Calculated properties

- Cu5Co19O32 [Cm]: r2SCAN+U minimum Co–O interatomic distance 1.89 Å, minimum Cu–O interatomic distance 1.92 Å
- C12H6N4O2Zn [Pc]: r2SCAN+rVV10 minimum C–H interatomic distance 1.08 Å, minimum C–O interatomic distance 1.27 Å, nearest-neighbour spacing d(N–N) 1.29 Å, minimum C–N interatomic distance 1.34 Å, nearest-neighbour spacing d(C–C) 1.37 Å, minimum Zn–O interatomic distance 1.95 Å
- PbNaRb2Br5 [Cmc21]: r2SCAN+rVV10 minimum Na–Br interatomic distance 2.73 Å, minimum Pb–Br interatomic distance 2.95 Å, minimum Rb–Br interatomic distance 3.33 Å
- Ti2Pt9Sb [P4/mmm]: r2SCAN meta-GGA minimum Ti–Pt interatomic distance 2.73 Å, nearest-neighbour spacing d(Pt–Pt) 2.74 Å, minimum Pt–Sb interatomic distance 2.80 Å
- C26H34N2O4 [P1]: r2SCAN+rVV10 minimum C–H interatomic distance 1.08 Å, minimum C–O interatomic distance 1.23 Å, minimum C–N interatomic distance 1.35 Å, nearest-neighbour spacing d(C–C) 1.39 Å, minimum O–N interatomic distance 1.39 Å
- CaInP2O8 [C2/m]: r2SCAN meta-GGA minimum P–O interatomic distance 1.52 Å, minimum In–O interatomic distance 2.10 Å, minimum Ca–O interatomic distance 2.34 Å
- UInCaCl6 [P-31c]: r2SCAN+U minimum Ca–Cl interatomic distance 2.74 Å, minimum U–Cl interatomic distance 2.78 Å, minimum In–Cl interatomic distance 3.21 Å
- Bi4PaPrSr2 [P2/m]: r2SCAN+rVV10 minimum Pa–Bi interatomic distance 3.11 Å, minimum Pr–Bi interatomic distance 3.25 Å, minimum Sr–Bi interatomic distance 3.34 Å